formula	space group	case	method	remark	result
ferroelectric orthorhombic HfO2	-	O self-interstitial, charge -1, spin 1/2, about C1 symmetry, nucleus: O with 3 Hf at 2.05 to 2.14 Å, 2.48 Å from the atom with the most spin	r²SCAN on HSE06 geometries	this charge is never the stable one; the electron may be partly the host's own	quadrupole coupling eQVzz/h of ¹⁷O 1.81 MHz; net spin on the atom (in its Voronoi cell) 0.035 electrons
aqueous conversion of [Co(C3H2O4)(H2O)4]⁺ (octahedral, singlet, ligand bound by 2 carboxyl O) to [Co(C3H3O4)(OH)(H2O)4]⁺ (octahedral, quintet, ligand bound by 1 carboxyl O, protonated at carboxyl O)	-	balanced by liquid water; ligand, in any protonation state: malonate	LC-ωPBE-D3(BJ)/SMD//B3LYP-D4 with no outer waters	not checked against measurements	standard Gibbs energy change at 25 °C 50.9 kJ/mol
nickel adatom on a single layer of GaSe in vacuum, with no substrate	-	-	rev-vdW-DF2	the same atoms are lower as another defect; such values missed their lab check	transition level above valence band (-1/-2) 2.52 eV; transition level below conduction band (-1/-2) -0.65 eV; transition level relative to the vacuum level (-1/-2) -3.50 eV
a-In–Ga–Zn–O with cation ratio In:Ga:Zn = 2:2:1	-	O atom (bonded to 2 In and 1 Ga; 3.82 Å from the defect) at interstitial H (charge -1; as a hydroxyl; nearest metals Ga at 2.3 Å, Ga at 2.8 Å, In at 2.9 Å, Zn at 2.9 Å and In at 3.3 Å)	DFT-r2SCAN	such values missed their lab check; a learned potential made the glass; metals trap two of the electrons, and in HSE06 such forms are almost never as stable as charge +1; includes a lasting rearrangement of the glass	quadrupole coupling C_Q of ¹⁷O 5.42 MHz; field-gradient asymmetry η 0.58
adatom of H on free-standing monolayer WS2 (2H) under 2% biaxial tension	-	-	r²SCAN+rVV10	not checked against measurements	binding energy of the free neutral atom to the sheet (positive if bound) 0.52 eV
Ti5Si3	P63/mcm	Cl on Si's site	DFT-r2SCAN	-	relaxation volume (192-site supercell) -1.7 Å³; distance from the defect atom to the nearest Ti atom 2.50 Å; displacement of the Cl defect atom from the center of its site 0.13 Å
gaseous WCl2Br2	-	name: dibromodichlorotungsten	ωB97M-V//ωB97X-D3(BJ)	-	W 5d share of the orbital emptied by vertical ionization 62 %; Br 4p share of the orbital emptied by vertical ionization 19 %; Cl 3p share of the orbital emptied by vertical ionization 16 %; root-mean-square radius of the orbital emptied by vertical ionization 1.8 Å
gaseous Ta(NtBu)H2	-	name: (tert-butylimido)dihydridotantalum	ωB97X-D3(BJ)	-	Ta-N distance 1.741 Å; Ta-H distance (center to ligand) 1.808 Å; H-Ta-H angle 121 degrees; H-Ta-N angle 106 degrees
NO_ads on iridium (211)	-	-	detailed balance with unit sticking on RPBE//rev-vdW-DF2	the same calculation in rev-vdW-DF2 missed its lab check on binding energies	log10 of the desorption rate constant in s⁻¹ (200 °C) -10.0; log10 of the desorption rate constant in s⁻¹ (300 °C) -5.5; log10 of the desorption rate constant in s⁻¹ (400 °C) -2.3
Cu	Fm-3m	solute Ru on the (111) surface, unreconstructed, with the A step (close-packed, with a square microfacet), on the vicinal (557) surface with terraces 12.4 Å wide, one Ru per 7.6 Å of step	RPBE on rescaled PBEsol geometries	not checked against measurements	binding energy to the step (from its best terrace site to its best step site, positive if it gathers at steps) 0.09 eV; change in the step energy per length (on moving the Ru from the terrace to the step) -11 meV/Å; log10 of the ratio of its best step site's occupancy to its best terrace site's (dilute Boltzmann estimate at 25 °C) 1.5; log10 of the ratio of its best step site's occupancy to its best terrace site's (dilute Boltzmann estimate at 200 °C) 0.9; log10 of the ratio of its best step site's occupancy to its best terrace site's (dilute Boltzmann estimate at 400 °C) 0.7
α-quartz SiO2	P3_221	Pd interstitial	DFT-r2SCAN	-	Bader charge of the Pd atom (defect charge +2) 1.13 e; Bader charge of the Pd atom (defect charge +1) 0.64 e; Bader charge of the Pd atom (defect charge 0) 0.01 e; Bader charge of the Pd atom (defect charge -1) -0.48 e; Bader charge of the Pd atom (defect charge -2) -0.85 e
Ti-substituted Pca2₁ HfO2, 9.38% of cation sites	-	cell and ions relaxed to zero stress, single Hf29Ti3O64 SQS cell	r²SCAN+rVV10	-	density 10.054 g/cm³; effective polar phonon frequency 293 cm-1
gaseous CoI3	-	name: cobalt triiodide	binary-encounter-Bethe (BEB) theory on Hartree-Fock orbitals with an ωB97M-V threshold	not checked against measurements; Hartree-Fock's electronic state may differ from DFT's	electron-impact ionization rate coefficient (Maxwellian electrons, kT = 2 eV) 7.6e-16 m³/s; electron-impact ionization rate coefficient (Maxwellian electrons, kT = 3 eV) 5.8e-15 m³/s; electron-impact ionization rate coefficient (Maxwellian electrons, kT = 5 eV) 3.4e-14 m³/s; electron-impact ionization rate coefficient (Maxwellian electrons, kT = 10 eV) 1.5e-13 m³/s
wurtzite-type Al0.75Sc0.25N containing O at 12.5% of anion sites and charge-balancing cation vacancies at 4.17% of cation sites	-	cell and ions relaxed to zero stress, single Al34Sc12N42O6 SQS cell	DFT-HSE06	this method missed its lab check	calculated band gap (counting any defect levels) 4.21 eV
atomic Si adsorbed on Si-terminated CoSi2(111) precovered with 16.1 Si per nm²	-	1.12 nm² cell	r²SCAN+rVV10//rev-vdW-DF2	the same calculation in rev-vdW-DF2 missed its lab check on clean surfaces	formation energy (against SiH4(g) and H2(g)) 0.22 eV; change in adsorption energy from the clean surface (positive if weaker) 0.53 eV
La atom dissolved interstitially in amorphous Si3N4	-	averaged over the lowest-energy site in each cell	HSE06 on r²SCAN geometries	not checked against measurements; a learned potential made the glass; the guest binds to a flaw of the glass in some cells; charge or spin leaves the guest in some cells	transition level above valence band (+1/0) 3.25 eV
C	Fd-3m	In on C's site, charge -1, no free-carrier scattering, 1e20 defects/cm³	r²SCAN + T-matrix and Boltzmann transport	this method missed its lab check on dopants that give free carriers	mean phonon-defect scattering rate from the mass change alone (4 THz) 5.6 ns⁻¹; mean phonon-defect scattering rate from the mass change alone (6 THz) 93 ns⁻¹; mean phonon-defect scattering rate from the mass change alone (8 THz) 930 ns⁻¹; mean phonon-defect scattering rate from the mass change alone (12 THz) 110 ns⁻¹; mean phonon-defect scattering rate from the mass change alone (16 THz) 61 ns⁻¹; mean phonon-defect scattering rate from the mass change alone (24 THz) 76 ns⁻¹
reaction Mo(PhEt)* + O* → Mo* + cyclo[C(CH2CH3)(O)CHCHCHCHCH]* on Mo(321)	-	PhEt: ethylbenzene	harmonic transition-state theory on rev-vdW-DF2	this method missed its lab check on barriers; the saddle is only one stage's, and another may be higher; the barrier may be too low, as DFT didn't follow the whole path; DFT didn't follow the whole path	log10 of the forward rate constant in s⁻¹ (200 °C, per site at unit coverages) -13.9; log10 of the forward rate constant in s⁻¹ (300 °C, per site at unit coverages) -9.2; log10 of the forward rate constant in s⁻¹ (400 °C, per site at unit coverages) -6.0; log10 of the backward rate constant in s⁻¹ (300 °C, per site at unit coverages) 6.0
Cu incorporated at one Si lattice site in the surface plane of CoSi(100) with mixed Co–Si termination	-	-	r²SCAN+rVV10 on rescaled rev-vdW-DF2 geometries	the same calculation in rev-vdW-DF2 missed its lab check on pure metals; the slab may have a lower magnetic state	segregation energy (from the like site 4.4 Å deep, negative if this site is favored) 0.10 eV
gas-phase dissociative ionization e⁻ + ZnCl(hmds) → Zn(hmds)⁺ + Cl + 2 e⁻	-	hmds: bis(trimethylsilyl)amido	PBE0-D3(BJ)//ωB97X-D3(BJ)	not checked against measurements	thermochemical threshold energy at 0 K 11.81 eV
beta-SiC	-	Si vacancy, 3C polytype, charge +1, spin 1/2, about C2v symmetry, nucleus: C with 3 Si at 1.86 to 1.87 Å, 3.44 Å from the atom with the most spin, mean of 2 alike	r²SCAN on HSE06 geometries	a lower, rearranged state exists; the state is in doubt; may be spin-contaminated; in a test radical the isotropic part was over 25% off the all-electron value	isotropic ¹³C hyperfine coupling a -97.2 MHz; axial ¹³C hyperfine coupling b (A∥ = a + 2b) -41.3 MHz
indium gallium oxide (amorphous, 2 In per 1 Ga)	-	O atom (bonded to 3 In and 1 Ga at 1.95 to 2.39 Å), quenched, defect-free, sample ID 2	HSE06 on r²SCAN geometries	such values missed their lab check; a learned potential made the glass	quadrupole coupling C_Q of ¹⁷O 2.71 MHz
otherwise H-terminated Si(001)-(2×1)	-	reaction F* + H* → HF(g) (recombinative desorption) at the two atoms of one dimer (Si-F and Si-H), A_cell = 2.36 nm²	transition-state theory on rev-vdW-DF2//r²SCAN+rVV10	r2SCAN+rVV10 missed its lab check on barriers; the products lie above the transition state; the saddle may be that of another motion	log10 of the rate constant of crossing the barrier in s⁻¹ (400 °C) -6.2; log10 of the rate constant of crossing the barrier in s⁻¹ (600 °C) -1.5; log10 of the rate constant of crossing the barrier in s⁻¹ (800 °C) 1.4; log10 of the rate constant of crossing the barrier in s⁻¹ (1000 °C) 3.5
gaseous CF3SF5⁻	-	doublet, anion of: trifluoromethylsulfur pentafluoride	ωB97X-D3(BJ)	-	zero-point energy 0.723 eV
*CH3CH(CH3)CH(CH3)CH3 → *CH3CH(CH3)C(CH3)CH3 + *H on RuAl(100) (Al-terminated)	-	-	harmonic transition-state theory on RPBE//rev-vdW-DF2	-	log10 of the backward rate constant in s⁻¹ (300 °C, per site at unit coverages) -0.1; log10 of the reaction probability per collision from the gas (300 °C) -23.7
InGaZnO4 in a low-density amorphous state at 5.53 g/cm³	-	Ga atom (bonded to 4 O; 3.89 Å from the defect) at an O vacancy holding one H (charge -1; as H on metal; the missing O was bonded to 1 Ga and 3 Zn; nearest metals Zn at 2.0 Å, Ga at 2.2 Å, Zn at 2.5 Å, Zn at 2.5 Å and Zn at 2.7 Å)	HSE06 on r²SCAN geometries	such values missed their lab check; a learned potential made the glass; it may ionize in a larger cell; metals trap two of the electrons, and in HSE06 such forms are almost never as stable as charge +1	quadrupole coupling C_Q of ⁷¹Ga 12.9 MHz
Al-terminated θ-CuAl2(110) / CsCl-type IrAl(110) junction	-	stacking from bottom to top, 5:8 coincidence cell, strain ≤ 0.1%, close-packed rows rotated by 22° from one crystal to the next	PBEsol with spin–orbit coupling + Landauer transport	the same calculation in r2SCAN missed its lab check on sharp joins of pure metals; an idealized interface; may not be converged; a lower structure may exist	specific resistance 5.02 fΩ m²; mean electron reflection probability (incident from the lower CuAl2) 85.0 %; mean electron reflection probability (incident from the upper IrAl) 54.0 %; Landauer conductance per area 0.1384 ×10¹⁵ S/m²
MoSi2	I4/mmm	unsupported nanowire of diameter 1.06 nm with its axis along [100], made, 21 atoms per unit cell, composition Mo7Si14, T = 300 K, transport along the wire axis	DFT-r2SCAN	not checked against measurements; magnetic here, unlike the bulk, perhaps spuriously; functionals differ widely on its moments; its moments gain little, and may vanish with more k-points	ballistic conductance (Fermi level shifted by -0.2 eV) 6.13 G₀; ballistic conductance (Fermi level shifted by -0.1 eV) 5.68 G₀; ballistic conductance (Fermi level shifted by +0.1 eV) 5.98 G₀; ballistic conductance (Fermi level shifted by +0.2 eV) 6.17 G₀
perovskite (CaTiO3)_8 cell with 1 Ca missing and Nb occupying 2 of the Ti positions	-	most favorable arrangement found, cell and ions relaxed, space group P1, referred to pseudo-cubic axes a ≤ b ≤ c	DFT-PBEsol	not checked against measurements; the cell is polar, so this may be a frozen ferroelectric's response; includes local shifts around the defects	ionic polarization from formal charges 15.3 μC/cm²
hydroxylated α-Al2O3(0001) slab bearing 15.3 bridging OH per square nanometer of surface	-	band of the bend of OH bonded to two Al (the 3rd highest in wavenumber of 3 such; one mode per cell) at the reacting site after the step O-H* + MoF6 → O-MoF5* + HF, 1.4 nm² per periodic cell	r²SCAN+rVV10	not checked against measurements; the product may have lower forms	infrared intensity (per cell, field normal to the surface) 17 km/mol
gas-phase DEA reaction IrOBr4 + e⁻ → IrBr4 + O⁻	-	-	r²SCAN-D4//ωB97X-D3(BJ)	not checked against measurements; a ground state's spin is unsure	thermochemical threshold energy at 0 K 2.00 eV
gaseous IrHF2	-	name: difluorohydridoiridium	r²SCAN-D4//ωB97X-D3(BJ)	not checked against measurements	vertical ionization energy 10.25 eV; adiabatic ionization energy 10.20 eV; vertical electron affinity 1.86 eV; adiabatic electron affinity 2.20 eV; anion vertical detachment energy 2.50 eV